| crystal | system | method | remark | ⁶⁷Zn HFC tensor eigenvalue of least magnitude [MHz] | ⁶⁷Zn HFC tensor eigenvalue of intermediate magnitude [MHz] | zinc-67 hyperfine interaction along the principal axis of strongest coupling [MHz] |
|---|---|---|---|---|---|---|
| ZnO | Ni substituting for Zn (Ni(Zn)), charge +1, spin 3/2, about C3v symmetry, nucleus: Zn with 4 O at 1.96 to 2.03 Å, 3.22 Å from the atom with the most spin, mean of 3 alike | hybrid DFT (HSE06) | the isotropic part lacks core polarization | -0.45 | -0.99 | -1.32 |